Simulation summary

With r2SCAN + T-matrix and Boltzmann transport, we obtain for Sb on B's site in zinc-blende BP (F-43m) (charge +1, 1 unpaired electron, no free-carrier scattering, 1e20 defects/cm³) (remark: this method missed its lab check on dopants that give free carriers; leaves out scattering by the defect's spin or reorientation) a mode-averaged phonon-defect scattering rate at ν = 1.5 THz of 1.0 ns⁻¹, a mode-averaged phonon-defect scattering rate at ν = 2 THz of 6.5 ns⁻¹, a mode-averaged phonon-defect scattering rate at ν = 3 THz of 900 ns⁻¹, a mode-averaged phonon-defect scattering rate at ν = 4 THz of 51 ns⁻¹, a mode-averaged phonon-defect scattering rate at ν = 6 THz of 64 ns⁻¹ and a mode-averaged phonon-defect scattering rate at ν = 8 THz of 110 ns⁻¹. Calculations on a vacant O lattice site in beta-Ga$_2$O$_3$ (O site (CN = 3, 2 tetrahedral Ga neighbors), Q = +2, w/o free-carrier scattering, defect conc. 1E20/cm3) with PBEsol (partly with r2SCAN force constants) + T-matrix and Boltzmann transport (remark: the same calculation in r2SCAN missed its lab check on dopants that give free carriers; the defect's scattering is probably a little low; the longest shear waves are probably too slow; a lower structure may have been missed; this charge state may not be the stable one) yield a mode-averaged phonon-defect scattering rate at ν = 1 THz of 0.80 ns⁻¹. Calculations on Al on In's site in bixbyite In2O3 (Ia-3) (S6-symmetric In site, neutral, 1e20 defects/cm³) with HSE06 (partly with r2SCAN force constants) + T-matrix and Boltzmann transport (remark: the same calculation in r2SCAN missed its lab check) yield a mode-averaged phonon-defect scattering rate at ν = 0.5 THz of 0.012 ns⁻¹, a mode-averaged phonon-defect scattering rate at ν = 1 THz of 0.19 ns⁻¹, a mode-averaged phonon-defect scattering rate at ν = 1.5 THz of 0.99 ns⁻¹, a mode-averaged phonon-defect scattering rate at ν = 2 THz of 3.2 ns⁻¹, a mode-averaged phonon-defect scattering rate at ν = 3 THz of 26 ns⁻¹ and a mode-averaged phonon-defect scattering rate at ν = 4 THz of 32 ns⁻¹. Calculations on interstitial H in 3C-SiC (F-43m) (charge -1, no free-carrier scattering, 1e20 defects/cm³) with HSE06 (partly with r2SCAN force constants) + T-matrix and Boltzmann transport (remark: the same calculation in r2SCAN missed its lab check on dopants that give free carriers; the defect's scattering is probably a little low) yield a mode-averaged phonon-defect scattering rate at ν = 2 THz of 0.064 ns⁻¹, a mode-averaged phonon-defect scattering rate at ν = 3 THz of 0.37 ns⁻¹, a mode-averaged phonon-defect scattering rate at ν = 4 THz of 1.4 ns⁻¹, a mode-averaged phonon-defect scattering rate at ν = 6 THz of 25 ns⁻¹, a mode-averaged phonon-defect scattering rate at ν = 8 THz of 130 ns⁻¹ and a mode-averaged phonon-defect scattering rate at ν = 12 THz of 45 ns⁻¹. Calculations on Mo$_{C}$ in diamond (C) (charge state +1, 1 unpaired electron, free-carrier scattering neglected, defect concentration 1 × 10²⁰ cm⁻³) with HSE06 (partly with r2SCAN force constants) + T-matrix and Boltzmann transport (remark: the same calculation in r2SCAN missed its lab check on dopants that give free carriers; leaves out scattering by the defect's spin or reorientation; rough, as its electronic state depends on the k-points) yield a mode-averaged phonon-defect scattering rate at ν = 4 THz of 95 ns⁻¹, a mode-averaged phonon-defect scattering rate at ν = 6 THz of 410 ns⁻¹, a mode-averaged phonon-defect scattering rate at ν = 8 THz of 53 ns⁻¹, a mode-averaged phonon-defect scattering rate at ν = 12 THz of 130 ns⁻¹, a mode-averaged phonon-defect scattering rate at ν = 16 THz of 210 ns⁻¹ and a mode-averaged phonon-defect scattering rate at ν = 24 THz of 140 ns⁻¹. With r2SCAN + T-matrix and Boltzmann transport, we obtain for Co$_{Ge}$ in zinc-blende Ge$_{0.5}$Si$_{0.5}$ (ordered host, 1×10²⁰ defects per cm³ in charge state -1, excluding free-carrier scattering) (remark: this method missed its lab check on dopants that give free carriers; rough, as its electronic state depends on the k-points; the real, disordered material conducts heat much less well; rough, as its distortion may be an artifact of one k-point) a mode-averaged phonon-defect scattering rate at ν = 0.5 THz of 0.15 ns⁻¹, a mode-averaged phonon-defect scattering rate at ν = 1 THz of 3.4 ns⁻¹, a mode-averaged phonon-defect scattering rate at ν = 1.5 THz of 37 ns⁻¹, a mode-averaged phonon-defect scattering rate at ν = 2 THz of 200 ns⁻¹, a mode-averaged phonon-defect scattering rate at ν = 3 THz of 64 ns⁻¹ and a mode-averaged phonon-defect scattering rate at ν = 4 THz of 65 ns⁻¹. Calculations on interstitial B in β-Si3N4 (P63/m) (charge +1, no free-carrier scattering, 1e20 defects/cm³) with r2SCAN + T-matrix and Boltzmann transport (remark: this method missed its lab check on dopants that give free carriers; the defect's scattering is probably a little low; this method makes the pure crystal's conductivity far too high) yield a mode-averaged phonon-defect scattering rate at ν = 2 THz of 0.79 ns⁻¹, a mode-averaged phonon-defect scattering rate at ν = 3 THz of 13 ns⁻¹, a mode-averaged phonon-defect scattering rate at ν = 4 THz of 14 ns⁻¹, a mode-averaged phonon-defect scattering rate at ν = 6 THz of 110 ns⁻¹, a mode-averaged phonon-defect scattering rate at ν = 8 THz of 100 ns⁻¹ and a mode-averaged phonon-defect scattering rate at ν = 12 THz of 120 ns⁻¹. Calculations on Ti on In's site in ZnInGaO4 (R3m) (ordered model, charge +1, no free-carrier scattering, 1e20 defects/cm³) with PBEsol (partly with r2SCAN force constants) + T-matrix and Boltzmann transport (remark: the same calculation in r2SCAN missed its lab check on dopants that give free carriers; the defect's scattering is probably a little low; the change in the bonds probably reaches beyond the atoms calculated; the real, disordered material conducts heat much less well) yield a mode-averaged phonon-defect scattering rate at ν = 0.5 THz of 0.012 ns⁻¹, a mode-averaged phonon-defect scattering rate at ν = 1 THz of 0.18 ns⁻¹, a mode-averaged phonon-defect scattering rate at ν = 1.5 THz of 1.0 ns⁻¹, a mode-averaged phonon-defect scattering rate at ν = 2 THz of 3.5 ns⁻¹, a mode-averaged phonon-defect scattering rate at ν = 3 THz of 30 ns⁻¹ and a mode-averaged phonon-defect scattering rate at ν = 4 THz of 49 ns⁻¹. With HSE06 (partly with r2SCAN force constants) + T-matrix and Boltzmann transport, we obtain for La$_{Mg}$ in B1 MgO (1E20 defects/cc, defect charge +1, free-carrier scattering off) (remark: the same calculation in r2SCAN missed its lab check on dopants that give free carriers; the defect's scattering is probably a little low) a mode-averaged phonon-defect scattering rate at ν = 2 THz of 3.2 ns⁻¹, a mode-averaged phonon-defect scattering rate at ν = 3 THz of 55 ns⁻¹, a mode-averaged phonon-defect scattering rate at ν = 4 THz of 420 ns⁻¹, a mode-averaged phonon-defect scattering rate at ν = 6 THz of 94 ns⁻¹, a mode-averaged phonon-defect scattering rate at ν = 8 THz of 170 ns⁻¹ and a mode-averaged phonon-defect scattering rate at ν = 12 THz of 240 ns⁻¹. Calculations on C$_{B}$ in zinc-blende BN (defect charge -1, C in a relaxed off-site position, scattering by free carriers excluded, 1e20 defects per cm³) with HSE06 (partly with r2SCAN force constants) + T-matrix and Boltzmann transport (remark: the same calculation in r2SCAN missed its lab check on dopants that give free carriers; the defect's scattering is probably a little low) yield a mode-averaged phonon-defect scattering rate at ν = 3 THz of 0.12 ns⁻¹, a mode-averaged phonon-defect scattering rate at ν = 4 THz of 0.42 ns⁻¹, a mode-averaged phonon-defect scattering rate at ν = 6 THz of 2.7 ns⁻¹, a mode-averaged phonon-defect scattering rate at ν = 8 THz of 13 ns⁻¹, a mode-averaged phonon-defect scattering rate at ν = 12 THz of 100 ns⁻¹ and a mode-averaged phonon-defect scattering rate at ν = 16 THz of 100 ns⁻¹. Calculations on interstitial B in diamond-cubic Ge (Fd-3m) (charge +1, no free-carrier scattering, 1e20 defects/cm³) with HSE06 (partly with r2SCAN force constants) + T-matrix and Boltzmann transport (remark: the same calculation in r2SCAN missed its lab check on dopants that give free carriers; from a small supercell, whose images affect the defect strongly) yield a mode-averaged phonon-defect scattering rate at ν = 0.5 THz of 0.0050 ns⁻¹, a mode-averaged phonon-defect scattering rate at ν = 1 THz of 0.13 ns⁻¹, a mode-averaged phonon-defect scattering rate at ν = 1.5 THz of 1.5 ns⁻¹, a mode-averaged phonon-defect scattering rate at ν = 2 THz of 36 ns⁻¹, a mode-averaged phonon-defect scattering rate at ν = 3 THz of 100 ns⁻¹ and a mode-averaged phonon-defect scattering rate at ν = 4 THz of 87 ns⁻¹. Calculations on Hf$_{In}$ in zinc-blende InP (1E20 defects/cc, defect charge +1, free-carrier scattering off) with r2SCAN + T-matrix and Boltzmann transport (remark: this method missed its lab check on dopants that give free carriers; the defect's scattering is probably a little low) yield a mode-averaged phonon-defect scattering rate at ν = 0.5 THz of 0.054 ns⁻¹, a mode-averaged phonon-defect scattering rate at ν = 1 THz of 1.4 ns⁻¹, a mode-averaged phonon-defect scattering rate at ν = 1.5 THz of 13 ns⁻¹, a mode-averaged phonon-defect scattering rate at ν = 2 THz of 24 ns⁻¹ and a mode-averaged phonon-defect scattering rate at ν = 3 THz of 11 ns⁻¹.